Calculated properties

At the HSE06 + spin-orbit coupling level, p-type carriers in Ba2Mg2As2O [C2/m] shows a maximum power factor divided by relaxation time at 300 K of 15 ×10¹⁰ W/(m K² s), a maximum power factor divided by relaxation time at 600 K of 27 ×10¹⁰ W/(m K² s) and a maximum power factor divided by relaxation time at 900 K of 39 ×10¹⁰ W/(m K² s).
At the HSE06 + spin-orbit coupling level, p-type carriers in Li2ZnGeO4 [Pmn21] shows a maximum power factor divided by relaxation time at 300 K of 18 ×10¹⁰ W/(m K² s), a maximum power factor divided by relaxation time at 600 K of 31 ×10¹⁰ W/(m K² s) and a maximum power factor divided by relaxation time at 900 K of 32 ×10¹⁰ W/(m K² s).
According to HSE06 + spin-orbit coupling, electrons in Na2Mg2FeH8 [Pbam] has a (S²σ/τ)_max at T = 300 K subject to abs(S) ≥ 100 μV/K of 14 ×10¹⁰ W/(m K² s).
At the r²SCAN + spin-orbit coupling level, conduction electrons in Ba2CaBi2 [Cmc21] (remark: The undoped crystal's own electrons and holes change the coefficient by 10 μV/K or more up to 10¹⁸ per cm³ at 900 K, and the second set's often at heavier doping and lower temperature too. Those values hang on the gap, and on giving electrons and holes the same relaxation time. r2SCAN usually makes a gap too narrow. HSE06 gives these bands a gap of 0.95 eV) shows a (S²σ/τ)_max at T = 300 K subject to abs(S) ≥ 100 μV/K of 3.0 ×10¹⁰ W/(m K² s) and a (S²σ/τ)_max at T = 600 K subject to abs(S) ≥ 100 μV/K of 9.4 ×10¹⁰ W/(m K² s).
According to r²SCAN + spin-orbit coupling, p-type carriers in CdBeS2 [Pmc21] has a maximum power factor divided by relaxation time at 300 K of 5.9 ×10¹⁰ W/(m K² s), a maximum power factor divided by relaxation time at 600 K of 18 ×10¹⁰ W/(m K² s) and a maximum power factor divided by relaxation time at 900 K of 36 ×10¹⁰ W/(m K² s).
At the r²SCAN + spin-orbit coupling level, conduction electrons in TiSnO3 [P21/m] shows a maximum power factor divided by relaxation time at 300 K of 11 ×10¹⁰ W/(m K² s), a maximum power factor divided by relaxation time at 600 K of 25 ×10¹⁰ W/(m K² s) and a maximum power factor divided by relaxation time at 900 K of 29 ×10¹⁰ W/(m K² s).
According to HSE06 + spin-orbit coupling, electrons in Rb2KRhF6 [Fm-3m] has a maximum power factor divided by relaxation time at 300 K of 16 ×10¹⁰ W/(m K² s), a maximum power factor divided by relaxation time at 600 K of 19 ×10¹⁰ W/(m K² s) and a maximum power factor divided by relaxation time at 900 K of 17 ×10¹⁰ W/(m K² s).
At the r²SCAN + spin-orbit coupling level, p-type carriers in C6H6AgBF4N4 [Pc] shows a maximum power factor divided by relaxation time at 300 K of 6.7 ×10¹⁰ W/(m K² s), a maximum power factor divided by relaxation time at 600 K of 11 ×10¹⁰ W/(m K² s) and a maximum power factor divided by relaxation time at 900 K of 13 ×10¹⁰ W/(m K² s).
According to r²SCAN + spin-orbit coupling, conduction electrons in GeS2 [P42/nmc] has a (S²σ/τ)_max at T = 300 K subject to abs(S) ≥ 100 μV/K of 2.0 ×10¹⁰ W/(m K² s) and a (S²σ/τ)_max at T = 600 K subject to abs(S) ≥ 100 μV/K of 56 ×10¹⁰ W/(m K² s).
According to r²SCAN + spin-orbit coupling, p-type carriers in CuTaF6 [R-3] (remark: The undoped crystal's own electrons and holes change the coefficient by 10 μV/K or more up to 10¹⁹ per cm³ at 900 K, and the second set's often at heavier doping and lower temperature too. Those values hang on the gap, and on giving electrons and holes the same relaxation time. r2SCAN usually makes a gap too narrow. HSE06 gives these bands a gap of 2.69 eV; The holes are so heavy that they may hop rather than move in bands, which the calculation assumes) has a maximum power factor divided by relaxation time at 300 K of 27 ×10¹⁰ W/(m K² s), a maximum power factor divided by relaxation time at 600 K of 22 ×10¹⁰ W/(m K² s) and a maximum power factor divided by relaxation time at 900 K of 18 ×10¹⁰ W/(m K² s).
At the HSE06 + spin-orbit coupling level, conduction electrons in NaYS2 [R-3m] shows a maximum power factor divided by relaxation time at 300 K of 12 ×10¹⁰ W/(m K² s), a maximum power factor divided by relaxation time at 600 K of 34 ×10¹⁰ W/(m K² s) and a maximum power factor divided by relaxation time at 900 K of 61 ×10¹⁰ W/(m K² s).
At the r²SCAN + spin-orbit coupling level, holes in beta-Al2TiO5 [Cmcm] shows a maximum power factor divided by relaxation time at 300 K of 6.9 ×10¹⁰ W/(m K² s), a maximum power factor divided by relaxation time at 600 K of 21 ×10¹⁰ W/(m K² s) and a maximum power factor divided by relaxation time at 900 K of 34 ×10¹⁰ W/(m K² s).
According to r²SCAN + spin-orbit coupling, p-type carriers in SrSnSe2 [Cm] (remark: The undoped crystal's own electrons and holes change the coefficient by 10 μV/K or more up to 10¹⁸ per cm³ at 600 K and up to 10¹⁹ at 900 K, and the second set's often at heavier doping and lower temperature too. Those values hang on the gap, and on giving electrons and holes the same relaxation time. r2SCAN usually makes a gap too narrow. HSE06 gives these bands a gap of 0.62 eV) has a maximum power factor divided by relaxation time at 300 K of 11 ×10¹⁰ W/(m K² s), a maximum power factor divided by relaxation time at 600 K of 31 ×10¹⁰ W/(m K² s) and a maximum power factor divided by relaxation time at 900 K of 55 ×10¹⁰ W/(m K² s).
According to r²SCAN + spin-orbit coupling, p-type carriers in Na2GeTeO6 [P-31c] (remark: The holes are so heavy that they may hop rather than move in bands, which the calculation assumes) has a maximum power factor divided by relaxation time at 300 K of 9.6 ×10¹⁰ W/(m K² s), a maximum power factor divided by relaxation time at 600 K of 9.4 ×10¹⁰ W/(m K² s) and a maximum power factor divided by relaxation time at 900 K of 9.4 ×10¹⁰ W/(m K² s).
According to r²SCAN + spin-orbit coupling, conduction electrons in Ca4(CN2)N2 [Pnma] has a maximum power factor divided by relaxation time at 300 K of 3.1 ×10¹⁰ W/(m K² s), a maximum power factor divided by relaxation time at 600 K of 7.8 ×10¹⁰ W/(m K² s) and a maximum power factor divided by relaxation time at 900 K of 13 ×10¹⁰ W/(m K² s).
At the HSE06 + spin-orbit coupling level, conduction electrons in Sr6YSc(BO3)6 [R-3] shows a maximum power factor divided by relaxation time at 300 K of 7.7 ×10¹⁰ W/(m K² s), a maximum power factor divided by relaxation time at 600 K of 12 ×10¹⁰ W/(m K² s) and a maximum power factor divided by relaxation time at 900 K of 11 ×10¹⁰ W/(m K² s).